First-principles data

r2SCAN predicts that SrIn2Ga (P4/nmm) has a mean atomic volume of 27.6 Å^3/atom.
r2SCAN gives SrAg3Au9 (C2/m) a mean atomic volume of 19.3 Å^3/atom.
r2SCAN gives Ca2CuGeSi2 (Fmmm) a mean atomic volume of 20.6 Å^3/atom.
r2SCAN+rVV10 gives Cs2AuNbS4 (Fddd) a mean atomic volume of 30.7 Å^3/atom.